Calculated properties

* gallium nitride, defect pair of a Ga interstitial and Ca replacing Ga, charge 0, atom: Ca with 4 N at 2.21 to 2.26 Å, part of the defect: r2SCAN ground-state q_Bader(Ca) 1.44 e
* beta-Ga2O3 (C2/m), Ca on Ga's site next to interstitial H, charge 0, on the Ga site with 6 O at 1.94 to 2.07 Å, atom: Ca with 6 O at 2.15 to 2.32 Å, part of the defect: r2SCAN ground-state q_Bader(Ca) 1.57 e
* RuTi (Pm-3m), Ca diffusing by the vacancy mechanism, starting from Ca_Ru + V_Ru, lowest-energy pair with Ca moved to the Ti site: r2SCAN (remark: a structure wasn't relaxed in its final electronic state) Bader charge on Ca in the most stable configuration 1.14 e, magnetic moment of Ca in the lowest-energy state 0.03 Bohr magnetons, relaxation volume Ω_rel of the lowest-energy state 8.0 Å³, shortest Ca-Ru distance in the lowest-energy state 2.71 Å, shortest Ca-Ti distance in the lowest-energy state 2.92 Å
* ruthenium aluminide (Pm-3m), Ca diffusing by the vacancy mechanism, occupying the Al lattice site, associated with a missing Al atom: r2SCAN Bader charge on Ca at the saddle point 1.14 e, local magnetic moment on Ca in the transition state 0 Bohr magnetons, relaxation volume ΔV_rel at the transition state 12.3 Å³, d_min(Ca-Ru) at the TS 2.68 Å, d_min(Ca-Al) at the TS 2.99 Å
* molybdenum mononitride (Pnma), Ca diffusing by the vacancy mechanism, Mo-site substitution plus Mo vacancy, b < c < a cell convention: r2SCAN (remark: a structure wasn't relaxed in its final electronic state) Bader charge on Ca in the most stable configuration 1.37 e, magnetic moment of Ca in the lowest-energy state 0 Bohr magnetons, relaxation volume Ω_rel of the lowest-energy state 1.2 Å³, shortest Ca-N distance in the lowest-energy state 2.23 Å, shortest Ca-Mo distance in the lowest-energy state 2.83 Å